First-principles data

According to PBE, the (110) surface of fcc LaH3 has a surface energy per unit area of 0.73 J m-2.
At the r²SCAN level, PbLu3V4O16 in I-42d, #122 shows a ρ_calc of 6.32 g cm⁻³ and a cohesion energy of 6.23 eV atom⁻¹.
At the VASP (PBE, k-mesh) level, the VV⁰ defect in cubic SiC shows a ZPL position of 1.008 eV, a Huang–Rhys S factor of 1.17 and a Stark difference dipole along z of -1.33 D.
At the r²SCAN level, KNaSiH6 in F-43m, #216 shows a formation energy per atom of -0.18 eV atom⁻¹.
According to r²SCAN, NaBaH3 in Pm-3m, #221 has a ρ_calc of 3.54 g cm⁻³ and a cohesion energy of 2.49 eV atom⁻¹.
According to r²SCAN, Ni2SbTe2 in P63/mmc, #194 has a computed bandgap of 0.00 eV.
At the golden rule with model ε(q) on k·p from HSE with spin-orbit coupling, exact exchange interpolated by composition level, GaInSb2 under −1.7% strain shows a log10 of the direct Auger recombination coefficient for electrons of -27.18 cm⁶/s.
According to r²SCAN, ThNF in F-43m, #216 has a volume per atom of 15.3 A^3/atom.
According to r²SCAN+rVV10, ordered AgGaTe1.2S0.8 in C222, #21 has a decomposition energy ΔE_d (compound minus competing phases) of 38 meV per atom.
At the r²SCAN level, ScCoNi in P3m1 shows a ρ_calc of 6.63 g cm⁻³, a decomposition energy ΔE_d (compound minus competing phases) of 24 meV per atom, a cohesion energy of 4.83 eV atom⁻¹ and a D(E_F) of 0.67 per eV per atom.
According to r²SCAN+rVV10, Sr3IrC in Cmcm, #63 has a formation energy per atom of -0.16 eV atom⁻¹.
At the r²SCAN level, CaPd2Si2 in I4/mmm, #139 shows a volume per atom of 17.4 A^3/atom.
According to r²SCAN, FeB-type LaCu has a computed bandgap of 0.00 eV.
According to r²SCAN, Mg2Ti2C in P-3m1, #164 has a net magnetization of 0.00 Bohr magnetons per atom.
According to band alignment in G0W0 (on r²SCAN's bands), the (100) surface of zircon-type ThSiO4 has a G0W0 ionization potential of 8.98 eV and a G0W0 electron affinity of the most stable surface of 0.23 eV.
At the r²SCAN+rVV10 level, the (001) surface of ZrPt in Pmma, #51 shows a workfunction of 3.68 eV.